Computed values

## fragmentation of surface-bound Al(CH3)3 into Al(CH3)2 and CH3 adsorbates on Al-terminated Al3Ti(110) after preadsorption of 10.0 × 10¹⁴ Cl atoms/cm², surface cell area 1.4 nm²
RPBE//rev-vdW-DF2 results
remark: this method puts whole depositions too far uphill; the surface itself rearranges; the layer rearranges into a lower form than its reference; an adsorbed state may be short-lived; the layer has a lower arrangement that the search missed; may include a further rebuilding of the surface
ΔrE for separately adsorbed species: 0.40 eV

## SiHN(C(CH3)(NCH(CH3)2))(CH(CH3)2)* → iPr-amd* + SiH* on the Co/Si-terminated CoSi2(110) surface, iPr-amd: N,N'-diisopropylacetamidinate
RPBE//rev-vdW-DF2 results
remark: not checked against measurements
ΔrE for separately adsorbed species: -0.88 eV

## the reaction HfCpCl2* → HfCpCl* + Cl* on Si-terminated HfSi(210) (axes b < c < a)
r²SCAN+rVV10//rev-vdW-DF2 results
remark: this method puts whole depositions too far uphill
ΔrE for separately adsorbed species: 0.49 eV

## LiF(100), ligand transfer F* + HI → I* + HF, which hands I to a top Li atom (originally bonded to 5 F), 1.18 nm² cell
rev-vdW-DF2//r²SCAN+rVV10 results
remark: not checked against measurements; the ligand ends on another atom
ΔE_rxn (separated reactants → separated products): 0.57 eV

## Hf2Si2O5N2 with an amorphous structure, reaction Si-O + H2 → Si-H + H-O of one molecule with one Si-O bond, at one 1.63 Å bond picked for a low product, with the attacked Si bonded to 1 O and 3 N, and the leaving O to 1 Si and 2 Hf at angles of 123° and 126° to the bond
rev-vdW-DF2 on r²SCAN+rVV10 geometries results
remark: the same calculation in r2SCAN+rVV10 missed its lab check on reaction energies; a learned potential made the glass; other bonds change too; the search is unsure in glasses with a metal
energy of reaction from the separated gas molecule and glass, negative when energetically favored: 0.02 eV

## Si52N56H16 model of Si-rich a-SiN:H with 13% hydrogen content, reaction Si-Si + HCl → Si-Cl + H-Si of one molecule with one Si-Si bond, reaction at one typical bond 2.44 Å long, with 3 N and 1 Si around the attacked silicon and 3 N and 1 Si around the outgoing one, whose remaining bonds lie 90°, 114° and 119° from the reacting bond
r²SCAN on r²SCAN+rVV10 geometries results
remark: the same calculation in r2SCAN+rVV10 missed its lab check on reaction energies; the glass is a bond-switching model
energy of reaction from the separated gas molecule and glass, negative when energetically favored: 1.89 eV

## the reaction AlH(CH3)2* → Al(CH3)2* + H* on Al-terminated θ-CuAl2(001) precovered with 2.2 hfac per nm², 1.83 nm² cell, hfac: hexafluoroacetylacetonate
r²SCAN+rVV10//rev-vdW-DF2 results
remark: this method puts whole depositions too far uphill; the layer rearranges into a lower form than its reference; the layer has a lower arrangement that the search missed; the search may have missed a lower arrangement of the layer
ΔrE for separately adsorbed species: 0.09 eV

## the reaction COH* → CO* + H* on Al-terminated D023-ZrAl3(110)
r²SCAN+rVV10//rev-vdW-DF2 results
remark: not checked against measurements
ΔrE for separately adsorbed species: -0.91 eV

## NiSi(010) surface step CH3F(ad) → CH3(ad) + F(ad) (Ni/Si-terminated, cell edges b < a < c)
rev-vdW-DF2 results
remark: not checked against measurements
ΔrE for separately adsorbed species: -2.71 eV

## the reaction CNH2* → CNH* + H* on Al-terminated Ni2Al3(10-11)
r²SCAN+rVV10//rev-vdW-DF2 results
remark: not checked against measurements
ΔrE for separately adsorbed species: 0.00 eV

## splitting of adsorbed SiHI3 into adsorbed SiI3 and one hydrogen adatom on the silicon-terminated (10-11) plane of hexagonal MoSi2
RPBE//rev-vdW-DF2 results
remark: not checked against measurements; the surface itself rearranges; an adsorbate has partly split
ΔrE for separately adsorbed species: -0.69 eV

## decomposition of N2O* to N2* + O* over Mo(110) in the presence of coadsorbed cyclopentadienyl (Cp) at 2.3 nm⁻², surface cell area 1.75 nm²
optB88-vdW//rev-vdW-DF2 results
remark: not checked against measurements; an adsorbed state may be short-lived; it may split as it lands
ΔrE for separately adsorbed species: -2.91 eV